First-principles data

Calculations on the band of the rock of CH3 bonded to C (mixed with the twist of CH2 bonded to C and Si; wag of CH2 bonded to C and Si; the higher in wavenumber of 2 such; one mode per cell) at the reacting site before the step O-H* + O-Si(nPr)Cl2* → (O)2Si(nPr)Cl* + HCl (earlier: Si(nPr)Cl3 binds at O-H and loses Cl as HCl) on SiO2 (amorphous, surface OH: 4.1 nm⁻²) (lateral cell size 1.5 nm²) with PBEsol (remark: not checked against measurements; one small patch, and a learned potential made the glass) yield an infrared band strength per cell for out-of-plane polarisation of 0.0 km/mol.